monoclinic Sr-Pd-In compound SrPdIn (C2/m, #12) by SG4 -> density of states within about 0.2 eV of the Fermi energy 0.593 states/eV per atom
tetragonal Ir-Cu-Ga compound IrCuGa4 (I422, #97) by rSCAN (remark: doubtful: it includes the strain energy of another functional's geometry) -> formation energy per atom -0.24 eV/atom
BaPtZn2Si (I4mm) by optB88-vdW -> density of states within about 0.2 eV of the Fermi energy 0.421 states/eV per atom
tetragonal Na3H2At (I4/mmm, #139), under biaxial strain of -2% in the (001) plane by PET-MAD-S 1.6+D3(BJ) (machine-learned potential) -> energy difference ΔE with respect to the unstrained lattice 2.675 meV/atom, half-trace of the in-plane stress tensor (compression negative) -1.102 GPa
monoclinic Ti-Rh compound TiRh2 (P2/m, #10) by WC -> density of states within about 0.4 eV of the Fermi energy 0.707 states/eV per atom
GaAl3N4 (R-3m), +1.5% uniaxial strain along [1-100], other dimensions held by r2SCAN meta-GGA -> energy difference ΔE with respect to the unstrained lattice 3.481 meV/atom, uniaxial stress (tension positive) 8.912 GPa
orthorhombic Na2FeBr4 (sodium iron bromide) (Cmmm, #65) by LAK -> theoretical energy gap 0.00 eV
tetragonal AlAs (aluminum arsenide) (P4_2/mnm, #136), uniaxial strain ε = -2.4% along [110] by r2SCAN meta-GGA -> average transverse strain 0.696 %